DFT results

According to GGA-PBEsol, monoclinic Be2Zn2TeSe3 [Pm] ((100)-plane biaxial strain: +2%) has a total (electronic + ionic) dielectric constant of 9.7.
According to AM05, orthorhombic SrPdZn2In [Imm2] has a cell volume per atom of 21.3 Å3/atom.